Simulation summary

| Formula | System | Method | Remark | Activation barrier from the adsorbed reactant [eV] |
|---|---|---|---|---|
| the reaction Mo(CH2CHCH2)Cp(CO)2* → Mo(CH2CHCH2)Cp(CO)* + CO* on Mo(321) precovered with 1.8 CH2CHCH2 per nm² | 1.67 nm² cell | rev-vdW-DF2 | this method missed its lab check on clean surfaces' barriers; the layer rearranges into a higher form than its reference, and a lower one may exist; an adsorbate's ring lies on the surface, and has nearly left its metal; the search may have missed a lower arrangement of the layer | 0.42 |